According to r²SCAN, a vacancy of Zn in InGaZnO4 (space group P2/m) (Ga and Zn ordered in rows, charge -2) (remark: such values missed their lab check) has an O 1s E<sub>B</sub>(defective) − E<sub>B</sub>(pristine) in the initial-state picture for an atom 2.0 Å from the defect centre of -1.39 eV, a mean initial-state O 1s binding energy shift of 3 atoms at 2.1 Å from the defect centre, relative to the pristine crystal of -1.44 eV and an O 1s E<sub>B</sub>(defective) − E<sub>B</sub>(pristine) in the initial-state picture for an atom 2.6 Å from the defect centre of -1.21 eV.
According to ωB97M-V//ωB97X-D3(BJ), the gas-phase dissociation Ti(NMe2)4 → Ti(NMe2)3 + NMe2 (remark: not checked against measurements) has a bond dissociation energy D_0 of 3.25 eV.
At the r²SCAN level, interstitial W in 4H-SiC (space group P63mc) (in its lowest form at each charge) (remark: not checked against measurements) shows a V<sub>rel</sub> (q = +2, E<sub>F</sub> = VBM) of 16.3 Å^3, a V<sub>rel</sub> (q = +2, E<sub>F</sub> = CBM) of 17.0 Å^3, a dE_f/dε_∥ ((001) biaxial strain, tension positive, charge state +2, E<sub>F</sub> = E<sub>VBM</sub>) of -466 meV/%, a dE_f/dε for uniaxial stress ∥ [100] (ε > 0 in tension, q = +2, E<sub>F</sub> = E<sub>VBM</sub>, min. over orientations) of -191 meV/% and a max. dE_f/dε over orientations (uniaxial stress ∥ [100], tensile ε > 0, q = +2, E<sub>F</sub> = E<sub>VBM</sub>) of -184 meV/%.
According to HSE, F on O's site next to N on O's site in rutile GeO2 (space group P42/mnm) (in its lowest form at each charge) (remark: the supercell may bias an open shell's anisotropy; not checked against measurements) has a dE_f/dε_∥ ((001) biaxial strain, tension positive, charge state +1, E<sub>F</sub> = E<sub>VBM</sub>) of -62 meV/% and a ∂E<sub>form</sub>/∂ε for [100] uniaxial loading with free lateral relaxation, tensile strain positive, charge +1, Fermi energy at the VBM of -17 meV/%.
According to r²SCAN+rVV10, the reaction Ru(acac)2(CO)2 → Ru(acac)2(CO)* + CO (Ru(acac)2(CO)2 = bis(acetylacetonato)dicarbonylruthenium) on AlN(0001) with θ(NH<sub>2</sub>) = 0.75 and θ(NH<sub>3</sub>) = 0.25 per top-layer Al atom (1.00 nm² periodic slab model) (remark: not checked against measurements; the polar slab has an unscreened field) has a reaction energy with the products still adsorbed, referenced to the separated reactants of 0.13 eV, a net reaction energy with reactants and products at infinite separation of 0.36 eV and an energy cost of desorbing the volatile by-product of 0.23 eV.
At the ωB97M-V/SMD//B3LYP-D4 with 12 explicit outer waters level, [WO<sub>2</sub>(C<sub>3</sub>H<sub>3</sub>O<sub>4</sub>)(OH)(H<sub>2</sub>O)]⁰(aq) (octahedral, singlet, ligand bound by 2 carboxyl O, protonated at carboxyl O; ligand, in any protonation state: malonate) shows a sum of IAO charges on the outer-shell water molecules of 0.17 e.
At the r²SCAN level, AlN (wurtzite), Lu content 16.7% of cation sites (ε = -1% (biaxial), (0001) film, Al<sub>40</sub>Lu<sub>8</sub>N<sub>48</sub> SQS supercell, collective wurtzite-to-wurtzite inversion via the layered-hexagonal geometry) (remark: the same calculation in r2SCAN+rVV10 missed its lab check; real films switch at far lower fields) shows an intrinsic coercive field for forward switching, from the steepest slope of the energy path of 37.2 MV/cm and an E<sub>c</sub> (intrinsic, max. path slope, backward) of 37.1 MV/cm.
At the r²SCAN+rVV10 level, anatase TiO2 with 2 Sc for Ti and 1 O vacancy in 12 formula units (lowest arrangement found, stress-free) (remark: this method missed its lab check; the rutile cell can't hold a distortion that may lower it; these methods wrongly put other TiO2 phases below rutile) shows an E<sub>rel</sub> (rutile reference) of -20.1 meV per formula unit.